Calculated properties

r2SCAN+U predicts that tetragonal CoFeO2 [I4_1/amd] has a formation enthalpy of -1.3 eV/atom.

DFT (PBE) gives trigonal K2Sc4O7 [P-31m] a formation enthalpy of -3.0 eV/atom.

r2SCAN meta-GGA gives orthorhombic Fe5Be2P [Ima2] a formation enthalpy of -0.2 eV/atom.

r2SCAN meta-GGA predicts that tetragonal Ca2AlSi2 [P4/mbm] has a formation enthalpy of -0.5 eV/atom.

r2SCAN meta-GGA gives TlBSe3 [Cc] a formation enthalpy of -0.3 eV/atom.

r2SCAN meta-GGA predicts that cubic LiSiB [F-43m] (no spin) has a formation enthalpy of 0.2 eV/atom.

r2SCAN meta-GGA gives NaTlMnO4 [P-3m1] a formation enthalpy of -1.5 eV/atom.

r2SCAN+rVV10 gives orthorhombic CuTe2Cl [P2_12_12] a formation enthalpy of -0.3 eV/atom.

r2SCAN+rVV10 gives cubic In2ZrCl6 [Fm-3m] a formation enthalpy of -1.7 eV/atom.

r2SCAN meta-GGA gives rhombohedral AgCuO2 [R-3m] a formation enthalpy of -0.5 eV/atom.

rev-vdW-DF2 gives Ag3SI [R3] a formation enthalpy of -0.1 eV/atom.

r2SCAN meta-GGA gives orthorhombic cobalt monosilicide [Pnma] a formation enthalpy of -0.4 eV/atom. When CoSi (FeSi type, P213) is measured, the formation enthalpy is -24 kcal/mol, or -0.52 eV/atom.